According to PBEsol, F GB diffusion in fcc Ir (along the Σ3(111)[1-10] STGB) (remark: the same calculation in r2SCAN missed its lab check) has an E_segr vs the solute in its ground-state site in bulk Ir (<0 = bound) of -0.27 eV.